DFT results

| Crystal | Case | Method | Remark | Change in the vacuum level difference across the slab relative to the undoped slab (positively polarised face minus negatively polarised face) [eV] |
|---|---|---|---|---|
| polar o-phase (Pca21) Hf₀.₅Zr₀.₅O₂ (111) film with 6 layers of metal ions and vacuum on both sides | polar axis c, Hf and Zr in alternating planes, 1×2 cell, with 2 OH⁻ on the positive face and 2 H⁺ on the negative face, doped with 2 Y for Hf and 1 O vacancy per 91 Å² cell, dopants in the outermost cation layer at the negative face | r²SCAN+rVV10 | not checked against measurements; includes a lasting rearrangement of the host; sensitive to the arrangement of H | 0.52 |